Calculated properties

BiScIrO6 [P-31c], at 300 K | r2SCAN | median free path ℓ of the phonons that carry heat 9.1 nm | median phonon group velocity (heat-carrying modes) 2.0 km/s | median relaxation time of heat-carrying phonons 5.4 ps
ordered Ge0.5Si0.5O2 [I-4], at 300 K | r2SCAN | median free path ℓ of the phonons that carry heat 21 nm | median phonon group velocity (heat-carrying modes) 3.8 km/s | median relaxation time of heat-carrying phonons 5.3 ps
Ho2SiO5 [P21/c], at 600 K | r2SCAN | median free path ℓ of the phonons that carry heat 6.3 nm | median phonon group velocity (heat-carrying modes) 2.6 km/s | median relaxation time of heat-carrying phonons 2.6 ps
SiS [Cmc21], at 300 K | r2SCAN+rVV10 | median free path ℓ of the phonons that carry heat 22 nm | median phonon group velocity (heat-carrying modes) 3.9 km/s | median relaxation time of heat-carrying phonons 5.1 ps
antipolar orthorhombic ZrO2, at 300 K | r2SCAN | median free path ℓ of the phonons that carry heat 46 nm | median phonon group velocity (heat-carrying modes) 3.8 km/s | median relaxation time of heat-carrying phonons 10 ps
α-quartz-type BAsO4, at 600 K | r2SCAN | median free path ℓ of the phonons that carry heat 37 nm | median phonon group velocity (heat-carrying modes) 3.9 km/s | median relaxation time of heat-carrying phonons 8.6 ps
Y2IrO6 [P21/c], at 300 K | r2SCAN | median free path ℓ of the phonons that carry heat 35 nm | median phonon group velocity (heat-carrying modes) 2.5 km/s | median relaxation time of heat-carrying phonons 11 ps
BaCuScS3 [Cmcm], at 600 K | r2SCAN | median free path ℓ of the phonons that carry heat 7.7 nm | median phonon group velocity (heat-carrying modes) 2.7 km/s | median relaxation time of heat-carrying phonons 3.8 ps
Gd7CoI12 [P1], at 600 K | r2SCAN+rVV10 | median free path ℓ of the phonons that carry heat 14 nm | median phonon group velocity (heat-carrying modes) 1.4 km/s | median relaxation time of heat-carrying phonons 8.6 ps
V4O7F5 [P1], at 300 K | r2SCAN+U | median free path ℓ of the phonons that carry heat 6.2 nm | median phonon group velocity (heat-carrying modes) 3.0 km/s | median relaxation time of heat-carrying phonons 2.2 ps
Y2Cu2O5 [Pnma], at 600 K | r2SCAN | median free path ℓ of the phonons that carry heat 35 nm | median phonon group velocity (heat-carrying modes) 2.9 km/s | median relaxation time of heat-carrying phonons 12 ps
arsenopyrite-type RhP2 [P21/c], at 600 K | r2SCAN | median free path ℓ of the phonons that carry heat 68 nm | median phonon group velocity (heat-carrying modes) 4.0 km/s | median relaxation time of heat-carrying phonons 15 ps
CaRu2O6 [Pnma], at 600 K | r2SCAN | median free path ℓ of the phonons that carry heat 14 nm | median phonon group velocity (heat-carrying modes) 3.4 km/s | median relaxation time of heat-carrying phonons 3.8 ps
GaTiSbO6 [P42nm], at 300 K | r2SCAN | median free path ℓ of the phonons that carry heat 50 nm | median phonon group velocity (heat-carrying modes) 4.1 km/s | median relaxation time of heat-carrying phonons 12 ps
Ba2CaC6O6N6 [R-3], at 600 K | r2SCAN | median free path ℓ of the phonons that carry heat 11 nm | median phonon group velocity (heat-carrying modes) 2.5 km/s | median relaxation time of heat-carrying phonons 2.7 ps
Nb2Se [C2/m], at 600 K | r2SCAN | median free path ℓ of the phonons that carry heat 13 nm | median phonon group velocity (heat-carrying modes) 2.6 km/s | median relaxation time of heat-carrying phonons 5.3 ps